Simulation summary

LaScGa2 (space group Fm-3m, no. 225)
functional: DFT (PBEsol)
lowest ω_opt(Γ) (< 0 if imaginary): 146.3 cm-1
electron-phonon mass enhancement parameter λ: 0.293
electronic mean free path at room temperature: 8.117 nm

TaIr (space group P4/mmm, no. 123)
functional: optB88-vdW
elastic Debye temperature θD: 314.6 K

HfCo3 (space group Pm-3m, no. 221)
functional: hybrid DFT (HSE06)
remark: doubtful: the run may have ended in a false, metastable or unconverged electronic or spin state
E_f: -0.10 eV/atom

NaCaLaBr6 (space group P3), -2.25% biaxial strain in the (11-20) plane, other dimensions held
functional: DFT (PBEsol)
εs: 10.5

ordered Cd0.2Zn0.8S0.6Se0.4 (space group R3m, no. 160)
functional: DFT (r2SCAN)
remark: without LO-TO splitting
highest-frequency Γ mode without LO–TO splitting: 332 cm-1

Pd2Au2Al (space group I4/mmm, no. 139)
functional: DFT (PBEsol)
E_f: -0.50 eV/atom

L12 Mn3Ge, -2.4% uniaxial strain parallel to [001]
functional: LAK
remark: doubtful
V/N: 15.9 Å3/atom

BaCuGa3 (space group I4mm), on the lattice of BaCuSn3
functional: DFT (r2SCAN)
(ρλ)_c: 21.63 10⁻¹⁶ Ω m²

Pt9AlGa2 (space group P-3m1, no. 164)
functional: hybrid DFT (HSE06)
E_f: -0.67 eV/atom

VCuAl (space group I4mm)
functional: PET-OMAD-S (machine-learned potential)
remark: without LO-TO splitting
highest-frequency Γ mode without LO–TO splitting: 330 cm-1

ordered Cd0.25Zn0.75Se0.75Te0.25 (space group P3m1, no. 156)
functional: WC
E_f: -0.45 eV/atom

Sc3VO4Br4 (space group Fmm2, no. 42), 1.5 GPa
functional: vdW-DF2
calculated band gap: 0.62 eV